r2SCAN gives titanium-site selenium (Se_Ti) in tetragonal strontium titanium trioxide (space group I4/mcm) (substituted fraction x = 1/8) a substitution energy of 9.7 eV.
HSE06 gives Se substituting for S (site 1 of 3) in Ge2Sb4S3Te5 (space group Cm) (1 in 9) (remark: doubtful: it includes the strain energy of another functional's geometry) a substitution energy of -0.1 eV.